First-principles data

## TiNbMn (I4mm)
r2SCAN meta-GGA results
imaginary part of the interband dielectric function at 0.5 eV: 91
imaginary part of the interband dielectric function at 0.75 eV: 35
imaginary part of the interband dielectric function at 1 eV: 24
imaginary part of the interband dielectric function at 1.25 eV: 22
imaginary part of the interband dielectric function at 1.5 eV: 28
imaginary part of the interband dielectric function at 2 eV: 41

## Sn6PTe3Se2 (C2/m)
r2SCAN+rVV10 results
DOS at EF with SOC: 0.32 per eV per atom